Calculated properties

SiNH6F in No. 160 was studied in r2SCAN+D3(BJ) (remark: doubtful: two programs disagree under rev-vdW-DF2), where its mean atomic volume equals 9.7 Å3/atom. alpha-quartz GeO2 in No. 152 (uniaxially strained by +1.5% along [1-100], zero transverse strain) was studied in r2SCAN (remark: doubtful), where its hole eff. mass (directional harmonic avg.) equals 5.079 mₑ. Within HSE06, YHfNO2 in I212121 (at 5 GPa) is found to have an electron effective mass m* of 0.53 mₑ. Within r2SCAN, C3Si7 in No. 8 is found to have a D(E) averaged from about 0.2 eV below to about 0.2 eV above EF of 0.096 states/eV per atom. Within PBEsol, Fe3Mn2Pt4Cu3 in No. 10 is found to have a mean atomic volume of 12.9 Å3/atom. Within LDA, Pb2ZnS3 in No. 71 is found to have an arithmetic mean of the Voigt and Reuss shear moduli of 17.62 GPa, a polycrystalline Young's modulus (Hill) of 48.80 GPa, a Hill-averaged Poisson ratio of 0.385, a longitudinal sound speed in the polycrystalline material of 3.561 km/s, a transverse wave speed cT in a polycrystalline solid of 1.541 km/s and a θD from the mean sound velocity of 186.4 K. Ru2As3Bi in Pm was studied in r2SCAN, where its density equals 9.422 g/cc, its average nearest-neighbor distance ⟨dNN⟩ equals 2.488 Å, its unit cell dimension a equals 5.634 Å, its b lattice parameter equals 3.102 Å, its unit-cell edge length c equals 6.417 Å and its conventional unit-cell parameter β equals 92.18 degrees. TiVN2 in No. 166 (-1.5% equibiaxial strain in (0001)) was studied in PBEsol, where its mean atomic volume equals 8.7 Å3/atom.